Calculated properties

Calculations on amorphous silicon aluminum oxynitride (Si$_{0.58}$Al$_{0.42}$O$_{0.768}$N$_{0.681}$) with r2SCAN+rVV10 (remark: a learned potential made the glass) yield a Cahill-Pohl minimum thermal conductivity at 300 K of 1.5 W/(m K), a Cahill-Pohl minimum thermal conductivity at high temperature of 2.0 W/(m K), a longitudinal speed of sound of 8.67 km/s and a transverse speed of sound of 4.88 km/s.